First-principles data

formula, space group, case, theory, remark, result
ordered W0.5Mo0.5Pt, #25, -, TM, -, DOS near EF (about ±0.2 eV) 0.691 states/eV per atom; mean Fermi speed 3.760 10⁵ m/s
La2FeSn, R3m, -, DFT-PBEsol, not the ground state, DOS near EF (about ±0.2 eV) 1.192 states/eV per atom; mean Fermi speed 1.721 10⁵ m/s; spin polarisation in the vicinity of the Fermi level -28.34 %; max. atomic spin moment ms 1.508 μB
Hf3TiCN3, #221, -, AM05, -, DOS near EF (about ±0.2 eV) 0.347 states/eV per atom
YZrZn2, #123, -, DFT-PBEsol, -, DOS near EF (about ±0.2 eV) 0.849 states/eV per atom; mean Fermi speed 2.436 10⁵ m/s; Voigt–Reuss–Hill shear modulus 37.23 GPa; aggregate Young's modulus Y (VRH) 97.87 GPa; elastic stiffness c11 112.5 GPa; elastic stiffness c12 75.27 GPa
ordered Sn0.5Ge0.5, #164, +1.6% (0001) biaxial strain, BEEF-vdW, -, DOS near EF (about ±0.2 eV) 0.229 states/eV per atom; mean Fermi speed 3.566 10⁵ m/s; strain energy per atom 4.020 meV/atom; average in-plane stress (σxx + σyy)/2 (tensile > 0) 1.261 GPa
Pd2Ga3, #164, -, WC, -, DOS near EF (about ±0.2 eV) 0.286 states/eV per atom
Ga3InNAs3, #25, -, BLYP, -, DOS near EF (about ±0.2 eV) 0.038 states/eV per atom
SrPt2SiAl, #119, constrained to the SrPt2GaAl lattice, HSE03, -, DOS near EF (about ±0.2 eV) 0.444 states/eV per atom
Hf2CS, #166, constrained to the Hf2CSe lattice, WC, -, DOS near EF (about ±0.2 eV) 0.338 states/eV per atom; mean Fermi speed 3.784 10⁵ m/s
RuTaCN, #38, -, hybrid DFT (HSE06), -, DOS near EF (about ±0.2 eV) 0.370 states/eV per atom
half-Heusler MgAuSn, -, -, hybrid DFT (HSE06), -, DOS near EF (about ±0.2 eV) 0.302 states/eV per atom; mean Fermi speed 11.59 10⁵ m/s
SrCd2Bi2, #12, constrained to the SrZn2Bi2 lattice, DFT (LDA), -, DOS near EF (about ±0.2 eV) 0.027 states/eV per atom